Within r²SCAN+rVV10, chalcopyrite In0.5Al0.5As(101) (terminated by half a plane of As over In) is found to have a half the trace of the surface stress tensor (tensile positive) of 1.7 N/m.

monoclinic Sr5Si2N6(110) (C2/c) (terminated by N over Sr, from the bulk band edges) was studied in r2SCAN, where its ionization potential equals 2.3 eV.

Within r²SCAN+rVV10 with HSE06 band edges, a Sb vacancy defect in monoclinic BiSbTe3 (P2/m) (at the allowed chemical potentials that minimize its formation energy) (remark: further charges may be stable) is found to have an E_form (EF at midgap) of 0.32 eV.

Ti_i migration in bulk 2H-WSe2 (q = +1, unpaired electrons: 3) was studied in r2SCAN, where its 2D migration barrier in the (0 0 1) plane equals 0.83 eV.

Within r²SCAN with HSE06 band edges, a C dopant on a P site in triclinic RuP3 (P-1) (2i site at (0.16, 0.78, 0.34)) is found to have a transition level ε(0/−) measured from the VBM of 0.04 eV and a transition level ε(0/−) measured down from the CBM of 1.89 eV.

Within r²SCAN+U, rhombohedral Ba2MnB6O12(10-11) (R-3) (terminated by O over O, from the bulk band edges) is found to have an ionization potential of 5.4 eV.

Mg vacancy in Mg2SiO4 (Fd-3m) was studied in r²SCAN with HSE06 band edges, where its transition level ε(−/2−) measured from the VBM equals 2.72 eV and its transition level ε(−/2−) measured down from the CBM equals 4.26 eV.

orthorhombic GdLuO3(100) (Pnma) (terminated by 2 O over GdO, from the bulk band edges) was studied in HSE06, where its electron affinity (EA) equals 0.4 eV.